DFT-r2SCAN gives anti-Ruddlesden-Popper Ca4Sb2O [I4/mmm] a high-frequency dielectric constant of 7.69, a lowest optical phonon frequency at Γ of 73 cm-1, a top of the phonon spectrum at Γ with the LO–TO correction applied of 390 cm-1 and an average polar-mode frequency ⟨ω⟩ of 90 cm-1.

DFT-r2SCAN gives monoclinic ScICl$_{4}$ [#12] a high-frequency dielectric constant of 3.82.

DFT-r2SCAN gives monoclinic Cu$_{2}$TeS$_{3}$ [#9] a high-frequency dielectric constant of 12.02.

DFT-r2SCAN predicts that Li2PbGeO4 [I-42m] has a high-frequency dielectric constant of 4.35, a lowest optical phonon frequency at Γ of 90 cm-1, a top of the phonon spectrum at Γ with the LO–TO correction applied of 770 cm-1 and an average polar-mode frequency ⟨ω⟩ of 98 cm-1.

DFT-r2SCAN gives RbBiS2 [R-3m] a high-frequency dielectric constant of 6.84, a lowest optical phonon frequency at Γ of 46 cm-1 and a top of the phonon spectrum at Γ with the LO–TO correction applied of 263 cm-1.

DFT-r2SCAN gives PrYCl6 [P-6] a high-frequency dielectric constant of 3.59, a lowest optical phonon frequency at Γ of 95 cm-1, a top of the phonon spectrum at Γ with the LO–TO correction applied of 267 cm-1, a width of the negative-permittivity region between 30 and 330 cm⁻¹ of 79 cm-1 and a lowest IR-active phonon frequency of 156 cm-1.

DFT-r2SCAN predicts that trigonal SbSeI [#156] has a high-frequency dielectric constant of 11.22.

DFT-r2SCAN gives Th2N2Te [I4/mmm] a high-frequency dielectric constant of 8.56.

DFT-r2SCAN predicts that orthorhombic SrLiN [#62] has a high-frequency dielectric constant of 5.73.

DFT-r2SCAN predicts that orthorhombic Al$_{3}$GaO$_{6}$ [#33] has a high-frequency dielectric constant of 3.23, a min. optical phonon freq. of 105 cm-1, a top of the phonon spectrum at Γ with the LO–TO correction applied of 915 cm-1 and an inverse effective dielectric constant (1/ε$_{∞}$ − 1/ε_0) of 0.220.

DFT-r2SCAN gives triclinic Li$_{2}$Dy$_{3}$O$_{10}$B$_{3}$ [#1] a high-frequency dielectric constant of 3.14, a lowest optical phonon frequency at Γ of 63 cm-1 and a top of the phonon spectrum at Γ with the LO–TO correction applied of 1465 cm-1.

DFT-r2SCAN predicts that orthorhombic AuLiS [#67] has a high-frequency dielectric constant of 5.95, a lowest optical phonon frequency at Γ of 34 cm-1 and a top of the phonon spectrum at Γ with the LO–TO correction applied of 420 cm-1.

DFT-r2SCAN predicts that KNaTe2 [P63/mmc] has a high-frequency dielectric constant of 4.74.

DFT-r2SCAN predicts that monoclinic Re$_{2}$SrO$_{8}$ [#14] has a high-frequency dielectric constant of 2.61, a lowest optical phonon frequency at Γ of 20 cm-1 and a top of the phonon spectrum at Γ with the LO–TO correction applied of 1029 cm-1.

DFT-r2SCAN predicts that hexagonal LiI has a high-frequency dielectric constant of 3.02, a lowest optical phonon frequency at Γ of 32 cm-1, a top of the phonon spectrum at Γ with the LO–TO correction applied of 329 cm-1 and an average polar-mode frequency ⟨ω⟩ of 257 cm-1. In the lab, LiI (phase not stated) shows an electronic permittivity of 3.8 (4 K).

DFT-r2SCAN predicts that BeIn2Se4 [I-42m] has a high-frequency dielectric constant of 6.69, a min. optical phonon freq. of 71 cm-1, a top of the phonon spectrum at Γ with the LO–TO correction applied of 490 cm-1, a greatest of the three principal refractive indices of 2.59 and an average Born effective charge of In of 2.91 e.